First-principles data

Rb2YScSe4 in P2/m, -1.2% uniaxial strain along [001]
functional: HSE06
calculated energy gap: 2.57 eV

CGaOSc in R-3m, at the lattice parameters of ScAlCO
functional: PBEsol
calculated energy gap: 0.64 eV

Al2CO in R-3m
functional: M06
calculated energy gap: 2.68 eV

CuPtRh2 in I-4m2
functional: PBEsol
calculated energy gap: 0.00 eV

Ag4Au2NbS8Ta in P-4m2
functional: HSE06
calculated energy gap: 2.14 eV

Cl6CsSnY in P312, -2.25% biaxial strain parallel to (0001), zero out-of-plane strain
functional: HSE06
calculated energy gap: 4.85 eV

BaBeCaSb2 in Cmc21, +1.6% equibiaxial strain in (100)
functional: HISS
calculated energy gap: 0.86 eV

AgAsBa2 in R-3m
functional: B1WC
calculated energy gap: 1.33 eV

Ge2N4Si in Imma, -2.25% biaxial strain parallel to (001), zero out-of-plane strain
functional: PBE0
calculated energy gap: 4.49 eV

Fe2PdPt in P4/mmm, +2.4% equibiaxial strain in (001)
functional: TPSS
calculated energy gap: 0.00 eV

CsZn4BiAs2 in P4/mmm
functional: PBEsol+SOC
calculated energy gap: 0.00 eV

CdPb4STe4 in R-3m, +1% [1-100] uniaxial strain
functional: r²SCAN0+SOC
calculated energy gap: 1.04 eV

NbMo2AlC2 in P63/mmc
functional: HSE06
calculated energy gap: 0.00 eV

NbPt in Amm2
functional: HSE06
calculated energy gap: 0.00 eV
expt.: NbPt (phase not stated): band gap = 0 eV (a metal, no gap)

Ca2Pt2Cd in Immm
functional: HSE06
calculated energy gap: 0.00 eV

Li4CdN2 in R-3m
functional: PBEsol+U
calculated energy gap: 0.59 eV

S2Sc2Te in Immm, +4.5% biaxial strain parallel to (100), zero out-of-plane strain
functional: GW (G0W0@HSE06)
calculated energy gap: 2.20 eV

TaNb3B3C in Cm
functional: HSE06
calculated energy gap: 0.00 eV

V2SiSb3 in P-4m2, on the lattice of Ti2SiSb3
functional: PBEsol+DMFT
calculated energy gap: 0.00 eV

BaSrTe2 in P4/mmm, -2% uniaxial strain along [001]
functional: HSE06
calculated energy gap: 2.33 eV

Ag4O3S3 in P1, +2% equibiaxial strain in (100)
functional: r²SCANh
remark: doubtful
calculated energy gap: 0.72 eV

Sn2Ge2Se3Te in Pm
functional: DD-RSH-CAM
calculated energy gap: 0.77 eV

BaCl3S3Sr2Tl3 in Cm, -2% equibiaxial strain in (001)
functional: AM05
calculated energy gap: 2.81 eV

IrLiNb in P-62m
functional: HSE12s
calculated energy gap: 0.00 eV